Simulation summary

At the PET-OMat-S (machine-learned potential) level, GaAl3N2As2 in P-4m2 shows a volume of 16.4 Å3/atom.